DFT results

DFT (PBE) predicts that TaC on 2.5 nm HfO2 and 0.5 nm SiO2, oxygen plane with 3 N, contact plane with 2 Mo and 2 Ru has an interface separation work (W_sep) of 5.35 J m⁻².
DFT (PBEsol) gives TiN on 1.8 nm HfO2 and 0.7 nm SiO2, oxygen plane with 3 vacant, contact plane with 4 vacant, second plane with 1 C an interface separation work (W_sep) of 9.54 J m⁻².
DFT (PBEsol) gives CoSi2-contacted silicon with a type-B interface and 1/3 P occupancy of plane 2 at a doping level of 3×10²⁰/cm³ an interface separation work (W_sep) of 3.01 J m⁻².
DFT (PBE) predicts that ZrN on 2.3 nm HfO2 and 0.7 nm SiO2, cap plane with 1 Ti and 1 Zr, oxygen plane with 3 vacant, contact plane with 4 vacant has an interface separation work (W_sep) of 8.74 J m⁻².